Calculated properties

Within DFT (r2SCAN), a W-on-Ti substitution (WTi) (site 1 of 2) in Ti₂NbMo₃N₆ (space group R3) (1 in 8) (remark: doubtful) is found to have a substitution energy E_sub of 2.83 eV. Within rev-vdW-DF2, a Be-on-Ga substitution (BeGa) in beta-GaSe (1 in 16) is found to have a substitution energy E_sub of 0.52 eV. Ni substituting for Co in BaGd2CoO5 (space group Immm) (1 in 4) was studied in DFT (r2SCAN), where its substitution energy E_sub equals -0.08 eV. Within DFT (PBEsol), a Na-on-Ca substitution (NaCa) in Ca₃YAu₄ (space group Im3̄m) (1 in 12) is found to have a substitution energy E_sub of 1.09 eV. Within PET-OMat-S (machine-learned potential), an In-on-Ga substitution (InGa) in Ti₂Ru₃Ga (space group P3̄m1) (1 in 6) is found to have a substitution energy E_sub of 1.16 eV. A Ra-on-Ba substitution (RaBa) (site 1 of 3) in Ba₅Sb₄ (space group P2₁/c) (1 in 20) was studied in PET-MAD-S 1.6 (machine-learned potential), where its substitution energy E_sub equals 0.45 eV. A Cl-on-Se substitution (ClSe) (next to 6 Pb) in PbSnSe₂ (space group R3̄m) (1 in 16) was studied in DFT (LDA), where its substitution energy E_sub equals -0.38 eV. Fe substituting for Ni in Ni2SiO4 (space group Fd-3m) (1 in 8) was studied in DFT (PBEsol), where its substitution energy E_sub equals -0.50 eV. Within DFT (r2SCAN), a Sb-on-vanadium substitution (Sb_{V}) (12-fold site) in V₅S₄ (space group I4/m) (1 in 15) is found to have a substitution energy E_sub of 4.86 eV. Within PET-MAD-S 1.6 (machine-learned potential), a Ga-on-Al substitution (GaAl) (14-fold site) in PtNi₂Al₃ (space group P4/mmm) (1 in 12) is found to have a substitution energy E_sub of 0.60 eV. Within SG4, Tl substituting for Sn (next to 2 Ge, 1 Si and 1 Sn) in Sn3Ge3Si2 (space group Pm) (1 in 12) (remark: doubtful: it includes the strain energy of another functional's geometry) is found to have a substitution energy E_sub of 1.06 eV. Within SevenNet-l3i5 (machine-learned potential), Al substituting for Hg (next to 2 Se and 2 Te) in Hg2Zn4SeTe5 (space group Cm) (1 in 6) is found to have a substitution energy E_sub of -0.86 eV. Within BLYP, a B-on-Si substitution (BSi) (site 2 of 5) in ordered Sn₀.₂Si₀.₈ (space group Cm) (1 in 24) (remark: doubtful: it includes the strain energy of another functional's geometry) is found to have a substitution energy E_sub of 0.79 eV. A Ta-on-Hf substitution (TaHf) in ordered Hf₀.₅Ti₀.₅Te₂ (space group P2/m) (1 in 4) was studied in r2SCAN+D3(BJ), where its substitution energy E_sub equals 1.84 eV. A Ga-on-Pd substitution (GaPd) in CsCl-type PdIn (1 in 16) was studied in hybrid DFT (HSE06) (remark: doubtful), where its substitution energy E_sub equals 2.10 eV. Within rev-vdW-DF2, Cd substituting for Al (12-fold site) in Co5Al6 (space group C2/m) (1 in 18) (remark: doubtful: it includes the strain energy of another functional's geometry) is found to have a substitution energy E_sub of 1.99 eV.